low-density amorphous structure of InGaZnO$_4$ at 4.75 grams per cubic centimetre, In atom (neighbours O at 2.09, 2.10, 2.14, 2.21 and 2.22 Å; nearest metal Ga at 2.99 Å; 3.76 Å from the defect) at an O vacancy with one H 3.1 Å away (charge 0; as H on metal; the missing O was bonded to 1 In, 1 Ga and 1 Zn; the metals nearest to the vacant site are In at 1.7 Å, Zn at 2.2 Å, Zn at 3.2 Å, In at 3.4 Å and Ga at 3.4 Å) by HSE06 on r2SCAN geometries (remark: not checked against measurements; a learned potential made the glass; this method's Ga and In couplings were 30 to 70% too small in two measured radicals; the isotropic part lacks core polarization; this form is never the stable one in HSE06) → isotropic ¹¹⁵In hyperfine coupling 106 MHz, principal ¹¹⁵In hyperfine value (smallest in size) 103 MHz, principal ¹¹⁵In hyperfine value (middle in size) 104 MHz, principal ¹¹⁵In hyperfine value (largest in size) 112 MHz